According to G0W0@ωB97X-D3(BJ)//ωB97X-D3(BJ), gaseous SnEt3Cl (name: chlorotriethyltin) has a binding energy of occupied level 1 (counted from the highest, with levels of like energy grouped) of 9.7 eV. According to PW6B95-D3(BJ)//ωB97X-D3(BJ), the product complex of the gas-phase protolysis Ir(cod)Cp + N2H4 → Ir(NH2NH)(cod) + CpH (singlet; cod: 1,5-cyclooctadiene) (remark: not checked against measurements) has an enthalpy at 298 K relative to the separated reactants of 87.8 kJ/mol. At the HSE06 hybrid DFT level, the Al–N complex (Al_Y–N_O) in cubic Y2O3 (Ia-3, no. 206) (charge +2, spin 1/2, on the Y site with 6 O at a mean 2.28 Å, about C1 symmetry, nucleus: O with 1 N at 1.39 Å and 3 Y at 2.27 to 2.54 Å, 1.39 Å from the atom with the most spin) shows an isotropic ¹⁷O hyperfine coupling a of -18.1 MHz, an axial ¹⁷O hyperfine coupling b (A∥ = a + 2b) of -32.4 MHz, a quadrupole coupling eQVzz/h of ¹⁷O of -11.4 MHz, a field-gradient asymmetry η of 0.50, a net spin on the atom (in its Voronoi cell) of 0.175 electrons and a net s spin on the atom (in its PAW sphere) of 0.003 electrons. According to r2SCAN meta-GGA, a Ga vacancy near the interface of a SiO2 layer on a GaN(1-100) substrate (interface 2, 3.4 Å into GaN, 4×N coordination) (remark: one site in one model; a metastable level in HSE06; the defect moves or rebonds away from this site; a broken-symmetry spin state; the same calculation in HSE06 missed its lab check) has a transition level above valence band of GaN (+2/+1) of 0.20 eV. According to r2SCAN meta-GGA, C at an interstitial site (C_i) in Ta4N3 (I4/mmm, no. 139) (in equilibrium with CH4 and H2 at 1 bar each, compound phases excluded) (remark: not checked against measurements; beyond the dilute limit, so only a formal value) has a log10 of the solubility in C atoms per host atom (400 °C) of 0.1 and a log10 of the solubility in C atoms per host atom (800 °C) of 1.9. At the BEEF-vdW on rev-vdW-DF2 geometries level, an ordered monolayer of the thiol C11H22S (R-SH → RS* + ½ H2, R = undec-10-enyl) on clean TiN(100) (packing density 3.2 molecules/nm², 2 per supercell) (remark: this kind of calculation missed its lab check; such changes were mostly too negative) shows a change in work function on coating of 1.16 eV. According to r²SCAN ΔSCF on HSE06 geometries, an N atom (bonded to 1 Al at 1.89 Å and 3 Ga at 1.95 to 1.96 Å; 3.3 Å from the defect's centre; 4.1 Å into the Al0.25Ga0.75N from the interface at the N face (000-1) of GaN) at an N vacancy (charge 0; spin moment 1 μB; 4.1 Å into the Al0.25Ga0.75N from the interface at the N face (000-1) of GaN) in a stack of pseudomorphic Al0.25Ga0.75N on GaN(0001) (remark: atoms' shifts narrowly missed their lab check; one small model of the interface; the alloy is an ordered stand-in; the mean of any spin-split line; includes this model's interface dipole) has a core-level N 1s binding-energy shift (relative to the mean line inside the GaN without the defect) of -0.24 eV. According to r²SCAN on HSE06 geometries, interstitial Mo in alpha-Al2O3 (R-3c) (charge +1, spin 1/2, about Ci symmetry) has a net spin on all the Al atoms of 0.03 electrons, a net spin on all the Mo atoms of 0.76 electrons and a net spin on all the O atoms of 0.21 electrons. According to r2SCAN meta-GGA, an In atom (bonded to 5 O; to 6 O without the defect; 2.05 Å from the defect) at an O vacancy holding one H (charge -1; as H on metal; the missing O was bonded to 3 In and 1 Zn; nearest metals In at 2.1 Å, In at 2.1 Å, In at 2.4 Å, Zn at 2.4 Å and Zn at 3.0 Å) in non-crystalline InGaZnO4 (remark: such values missed their lab check, which had only other elements; a learned potential made the glass; it may ionize in a larger cell; metals trap two of the electrons, and in HSE06 such forms are almost never as stable as charge +1) has a quadrupole coupling C_Q of ¹¹⁵In of 188 MHz and a field-gradient asymmetry η of 0.14. At the r2SCAN meta-GGA level, Sc-site W (W_Sc) in ScAl (Pm-3m, no. 221) (remark: not checked against measurements) shows a solution energy (against bulk W and bulk Sc) of 2.39 eV. At the r2SCAN meta-GGA level, the 24 Ga atoms in amorphous In-Ga mixed oxide with a molar In-to-Ga ratio of 2:1 (pristine structure from quench run 4) (remark: such values missed their lab check; a learned potential made the glass) shows a mean size of the quadrupole coupling C_Q of ⁷¹Ga (over all) of 18.2 MHz, a mean size of the quadrupole coupling C_Q of ⁷¹Ga (over the 7 bonded to 4 O) of 19.7 MHz and a mean size of the quadrupole coupling C_Q of ⁷¹Ga (over the 16 bonded to 5 O) of 17.9 MHz. According to RPBE + harmonic transition-state theory on rescaled rev-vdW-DF2 geometries and vibrations, diffusion of subsurface N toward the W(110) surface (adsorbed nitrogen at 10.5 atoms per nm² (6 per cell), only the most loosely bound atom below the surface, moving from its most favorable site between 2.15 and 4.3 Å deep to the most favorable one at most 2.15 Å deep) (remark: not checked against measurements) has a log10 of the rate constant in s⁻¹ (200 °C) of 0.5, a log10 of the rate constant in s⁻¹ (300 °C) of 2.7 and a log10 of the rate constant in s⁻¹ (400 °C) of 4.2. At the r2SCAN meta-GGA level, an O atom (bonded to 3 In; 2.27 Å from the defect) at interstitial H (charge -1; as a hydroxyl; nearest metals In at 2.5 Å, In at 2.7 Å, In at 2.9 Å, In at 2.9 Å and In at 3.1 Å) in non-crystalline In2O3 (remark: such values missed their lab check; a learned potential made the glass; the structure isn't a minimum in HSE06; it may ionize in a larger cell; metals trap two of the electrons, and in HSE06 such forms are almost never as stable as charge +1) shows a quadrupole coupling C_Q of ¹⁷O of 4.95 MHz and a field-gradient asymmetry η of 0.70. At the r²SCAN+rVV10 level, the reaction Si-O + NH3 → Si-NH2 + H-O of one molecule with one Si-O bond in glassy Hf2Si2O5N2 (at one 1.65 Å bond picked as typical, with the attacked Si bonded to 2 O and 2 N, and the leaving O to 1 Si and 2 Hf at angles of 85° and 133° to the bond, in the product) (remark: a learned potential made the glass; other bonds change too) shows a distance from the attacked Si to the leaving O of 3.15 Å, a distance from the attacked Si to the molecule's N of 1.74 Å, a distance from the molecule's N to the transferred H of 3.25 Å and a distance from the leaving O to the transferred H of 0.98 Å. At the r2SCAN meta-GGA level, Ge_Ta substitutional defect in amorphous Ta75Si25 (arithmetic mean over sites) (remark: not checked against measurements; a learned potential made the glass) shows a substitution energy (against bulk Ge and bulk Ta) of 0.46 eV. At the RPBE-D3//r²SCAN+rVV10 level, AsH3 adsorbed on bare AlN(10-10) (coverage 1.08 per nm², intact) (remark: not checked against measurements; at best metastable, as a reacted form is lower in r2SCAN+rVV10) shows an adsorption energy (negative if bound) of -0.89 eV. According to DFT (PBEsol), wurtzite GaN with Ca on 16.7% of the cation sites and Hf on 16.7% of the cation sites ((0001) film at +2% biaxial strain, one quasi-random Ga32Ca8Hf8N48 cell, uniform polarization reversal through the layered hexagonal structure) (remark: not checked against measurements) has a switching barrier of 231.2 meV per formula unit, an energy of the reversed state relative to the start, with the dopants left in place of -1.5 meV per formula unit and a spontaneous polarization (half the charge switched along c) of 104.2 μC/cm². At the HSE06-D3(BJ)//r²SCAN+rVV10 with a ωB97M-V cluster correction level, the etch step (*O)2Si(CH3)2 + H2O(g) → (*O)2Si(CH3)(OH) + CH4(g) (H2O replacing CH3) on amorphous SiO2 with 4.1 × 10¹⁴ Si-CH3 groups/cm² (at the silicon atom that originally has 1.64 and 1.65 Å Si-O bonds and 1.84 and 1.85 Å Si-C bonds, losing the 1.85 Å bond, 1.45 nm² per cell) (remark: not checked against measurements; one patch of a glass that a learned potential made; one site of one small amorphous model) shows an adsorption energy before reaction (negative if bound) of -0.41 eV. At the optB88-vdW//rev-vdW-DF2 level, adsorbed CCCHCHCHCC on Rh(100) (remark: the same calculation in rev-vdW-DF2 missed its lab check) shows a formation energy (against CH4(g) and H2(g)) of 6.97 eV. At the r²SCAN+rVV10 level, the reaction Si-N + HBr → Si-Br + H-N of one molecule with one Si-N bond in Si-rich hydrogenated amorphous silicon nitride (a-SiN:H, 13 at.% H, Si52N56H16 supercell) (single representative site, d(Si–N) = 1.75 Å, attacked Si coordination: 1 H + 3 N, leaving N coordination: 3 Si, ∠Si–N–Si = 108° and 133° to the breaking bond) (remark: barely checked against measurements; the glass is a bond-switching model; probably about 0.2 eV too low, to judge by coupled cluster on molecules; the highest of 2 saddles) shows a transition-state energy (relative to the free gas and the empty glass) of 2.26 eV and an activation barrier (from the molecule's lowest state beside the bond) of 0.50 eV. According to HSE06 on r²SCAN geometries, an In atom (bonded to 6 O; 2.56 Å from the defect) at interstitial H (charge -1; as a hydroxyl; nearest metals In at 2.6 Å, In at 2.6 Å, Ga at 2.7 Å, In at 2.7 Å and Ga at 3.0 Å) in amorphous In-Ga-Zn oxide (In:Ga:Zn = 3:2:1) (remark: such values missed their lab check, which had only other elements; a learned potential made the glass; it may ionize in a larger cell; metals trap two of the electrons, and in HSE06 such forms are almost never as stable as charge +1) has a quadrupole coupling C_Q of ¹¹⁵In of -146 MHz. At the LAK on r²SCAN geometries level, GaAlAs2 (P-4m2) with Mg on 12.5% of the Al sites (1.4×10²¹ cm⁻³) (ordered alloy, periodic array of neutral dopants, at the undoped r2SCAN lattice, no spin-orbit coupling) (remark: not checked against measurements) shows a number of free holes per dopant of 1. At the transition-state theory on r²SCAN+rVV10 level, a single Au atom adsorbed on Mg(0001) (remark: this method missed its lab check on barriers; the prefactor is assumed, and may be tenfold off) shows a rate per path of exchange with a surface atom (25 °C) of 350 s⁻¹, a rate per path of exchange with a surface atom (100 °C) of 30000 s⁻¹, a rate per path of exchange with a surface atom (250 °C) of 4.8e+06 s⁻¹ and a rate per path of exchange with a surface atom (400 °C) of 8e+07 s⁻¹. At the HSE06 on r²SCAN+rVV10 geometries level, a free-standing (100) film of 6 cation layers cut from cubic (fluorite, Fm-3m) CeO2 (with 1 × (3 O replaced by 2 N) on each face per 29 Å² cell) (remark: not checked against measurements) shows a surface energy (mean of both faces, relative to the crystal and free NH3 and H2O at 0 K) of 4.12 J/m2, an energy relative to the bulk cubic (fluorite, Fm-3m) phase and free NH3 and H2O at 0 K of 1261.0 meV per cation, an energy change from the bare film (per 3 O replaced by 2 N, taking up NH3 and giving off H2O, negative if favorable) of 4.749 eV, a magnitude of the difference between its faces' vacuum levels of 0.00 eV and a change in ionisation energy from the bare film (from the bulk band edge, mean of both faces) of -2.10 eV. At the LAK on r²SCAN geometries level, a Zn atom (bonded to 4 O; 3.85 Å from the defect) at interstitial H (charge -1; as H on metal; nearest metals In at 1.8 Å, Zn at 2.0 Å, In at 2.6 Å, Ga at 3.0 Å and Ga at 3.2 Å) in a-In–Ga–Zn–O with cation ratio In:Ga:Zn = 4:1:1 (remark: such values missed their lab check; a learned potential made the glass; usually not the lowest form at this charge) shows a quadrupole coupling C_Q of ⁶⁷Zn of 24.0 MHz. According to r2SCAN meta-GGA, a Zn atom (neighbours O at 1.94, 2.01 and 2.04 Å; H at 1.66 Å; nearest metal Zn at 2.73 Å; 1.66 Å from the defect) at an O vacancy holding two H (charge 0; as two H on metals; the missing O was bonded to 4 Zn; nearest metals Zn at 1.9 Å, Zn at 1.9 Å, Zn at 2.3 Å, Zn at 2.4 Å and Zn at 3.1 Å) in amorphous In-Zn mixed oxide with a molar In-to-Zn ratio of 1:5 (remark: such values missed their lab check; a learned potential made the glass) has a quadrupole coupling C_Q of ⁶⁷Zn of 9.4 MHz and a field-gradient asymmetry η of 0.83. At the DFT (PBEsol) level, the band of the symmetric C-H stretch of CH3 bonded to Si (3 modes per cell) at the reacting site after the step N-H* + SiMe3(NMe2) → N-SiMe3* + HNMe2 on aminated monoclinic-phase HfO2(001) surface with 3.8 nm⁻² bridging NH2 plus 3.8 nm⁻² bridging OH (cell covering 1.1 square nanometres) (remark: such values missed their lab check in r2SCAN+rVV10; the product may have lower forms) shows a harmonic wavenumber (intensity-weighted mean) of 2943 cm-1. At the HISS level, oxygen interstitial close to the amorphous Al2O3/amorphous In3GaZn2O8 interface (5.6 Å into amorphous Al2O3 from interface 1, bonded to 1 Al + 1 O at charge 0 and to 3 Al at charge -2, E_F at the VBM of amorphous In3GaZn2O8, relative to O2 molecules) (remark: one site in one model; not checked against measurements) shows a formation energy (charge 0) of 0.88 eV and a formation energy (charge -2) of 6.04 eV. According to r²SCAN on HSE06 geometries, C on N's site next to O on N's site in h-BN (P63/mmc) (at the measured lattice, charge +1, spin 1/2, about Cs symmetry, nucleus: C with 3 B at 1.49 to 1.52 Å, part of the defect and with the most spin) has a net spin on the atom (in its Voronoi cell) of 0.575 electrons. According to HSE06 on r²SCAN geometries, GaAs (F-43m) with Sn on 6.25% of the As sites (1.4×10²¹ cm⁻³) (periodic array of neutral dopants, at the undoped r2SCAN lattice, no spin-orbit coupling) (remark: this method missed its lab check) has a rise of the absorption edge (undoped host with as many holes in rigid bands) of 0.652 eV, an optical effective mass (undoped host with as many holes in rigid bands) of 0.428 m_e and a unscreened plasma energy (undoped host with as many holes in rigid bands) of 2.10 eV. According to HSE06 on r²SCAN geometries, one extra Ta atom in 7% F fluorosilicate glass (SiOF) (E_F = (E_VBM + E_CBM)/2) (remark: not checked against measurements; the glass is a bond-switching model; no lower charge was tried) has a most stable charge state of 1 e. According to DFT (PBEsol), a 5-atom Nb cluster on Ag(111) (lowest form found, unreacted with the surface) (remark: the same calculation in r2SCAN+rVV10 missed its lab check) has a binding energy per atom against isolated adatoms (positive if bound) of 2.63 eV, an energy to detach one atom as an isolated adatom of 2.87 eV, an energy per atom relative to the bulk metal of 1.98 eV and an energy to split into adsorbed clusters of 3 and 2 atoms of 2.66 eV.